{"compound": "Ti₂Mn₃Al", "space_group": "#65", "method": "DFT (PBEsol)", "density of states within about 0.2 eV of the Fermi level [states/eV per atom]": 0.815, "spin polarisation near the Fermi level [%]": -57.71, "largest spin moment on one atom [μB]": 1.477}
{"compound": "KNiGaF₆", "space_group": "#149", "system": "120° spin spiral", "method": "DFT (PBEsol)", "net moment [μB/atom]": 0.0}